Calculated properties

Calculations on copper cobalt iridium sulfide (Cu$_2$CoIrS$_4$) [Pm] with DFT-r2SCAN (remark: doubtful) yield a conventional-cell β of 107.0 deg.